Within HSE06, wurtzite Al0.75Sc0.25N with Ge on 12.5% of the cation sites and compensating vacancies on 4.17% of the cation sites (stress-free, one quasi-random Al28Sc12Ge6N48 cell) (remark: not checked against measurements) is found to have an a-axis lattice parameter of 3.238 angstrom and a c-axis length of 4.999 angstrom. Within RPBE//rev-vdW-DF2, the reaction Ru(Me-amd)(CO)* → Ru(CO)* + Me-amd* on Ru(0001) precovered with 9.8 O per nm² (1.02 nm² cell, Me-amd: N,N'-dimethylacetamidinate) (remark: this method puts whole depositions too far uphill) is found to have a reaction energy for separately adsorbed reactants and products of 0.79 eV. Within r2SCAN, an O atom (bonded to 1 Ga and 3 Zn; 2.98 Å from the defect) at an O vacancy (charge 0; the missing O was bonded to 4 Zn; nearest metals Zn at 1.6 Å, Zn at 1.7 Å, Zn at 1.8 Å, Zn at 1.9 Å and Zn at 2.7 Å) in amorphous phase of In-Ga-Zn-O with 1:3:6 cation stoichiometry (remark: such values missed their lab check; a learned potential made the glass) is found to have a ¹⁷O quadrupole coupling C_Q (eQV_zz/h) of 2.85 MHz and a quadrupolar asymmetry parameter η$_{Q}$ of 0.67. A Si atom (bonded to 1 H at 1.46 Å and 3 O at 1.63 to 1.66 Å; 3.8 Å into the amorphous SiO2 from the interface) in a stack of SiO$_{2}$ film on the Si(001) substrate in model 4 was studied in PBEsol ΔSCF on HSE06 geometries (remark: atoms' shifts narrowly missed their lab check; one small model of the interface; the frozen core made Si's shifts 12% too large in test molecules; includes this model's interface dipole), where its core-level shift (CLS) of Si 2p from its mean binding energy at interior sites of the silicon layer equals 3.09 eV, its initial-state contribution to the Si 2p core-level shift relative to the mean line inside the Si equals 0.84 eV and its ΔBE(Si 2p) from final-state screening (vs. silicon interior average) equals 2.25 eV.